First-principles data

1. HZO in Pc, Si at the Hf position neighboring an O self-interstitial (Si$_{\mathrm{Hf}}$–O$_{\mathrm{i}}$), spin-1/2 center of approximate C1 symmetry in the -1 charge state, polar o-phase, Hf and Zr ordered on alternate (001) planes: DD-PBE0 on HSE06 geometries (remark: this charge is never the stable one) total hafnium spin population 0.00 electrons, total oxygen spin population 1.03 electrons, total silicon spin population 0.00 electrons, total zirconium spin population -0.03 electrons